Simulation summary

Task: estimate the B3PW91 result for Al1 Ga1 S1 Se1 Te1 (space group P1) (-1% (100) biaxial strain).
Answer: calculated bandgap 3.20 eV

Task: estimate the HSE06+D3(BJ) result for C16H30Si2 (space group P-1).
Answer: frequency of the lowest Γ-point optical mode (negative values denote imaginary frequencies) 42.19 1/cm

Task: estimate the DFT (PBEsol) result for Ba1 Bi2 Pd1 (space group Cmcm).
Answer: E_f -0.69 eV atom⁻¹

Task: estimate the DFT (PBEsol) result for cubic K3ScF6 (space group Fm-3m).
Answer: E_f -3.27 eV atom⁻¹

Task: estimate the DFT (r2SCAN) result for LiO2Cl (space group Cmcm).
Answer: E_f -0.79 eV atom⁻¹

Task: estimate the PET-OMAD-S (machine-learned potential) result for CaAg2SnSe4 (space group I-42m).
Answer: cell volume per atom 28.2 Å³ per atom

Q: What does GFN1-xTB (tight binding) give for Pt3 S4 Se4 Sn1 (space group P3m1) (at 0.5 gigapascals)?
A: The cell volume per atom is 17.4 Å³ per atom.

Q: What does hybrid DFT (HSE06) give for CoMnO2F2 (space group Cmmm) (remark: not the ground state)?
A: The total magnetic moment per atom is 1.00 μ_B/atom.

Task: estimate the DFT (r2SCAN) result for Cu2 In2 Sb1 Sn1 (space group R3m).
Answer: G_VRH 19.55 GPa, VRH-averaged elastic modulus E 53.76 GPa, elastic stiffness constant C11 100.2 GPa, elastic stiffness constant C12 56.51 GPa, elastic stiffness constant C13 60.30 GPa and elastic stiffness constant C33 90.49 GPa

Task: estimate the r2SCAN+D3(BJ) result for SrLi4Ge3 (space group P4/mmm).
Answer: cell volume per atom 20.4 Å³ per atom

Task: estimate the OFR2 result for Co7 Mn1 (space group Fm-3m) (at 3 gigapascals).
Answer: total magnetic moment per atom 1.70 μ_B/atom

Task: estimate the DFT (PBEsol) result for Co1 Ga2 Ta1 (space group Cmcm).
Answer: cell volume per atom 13.9 Å³ per atom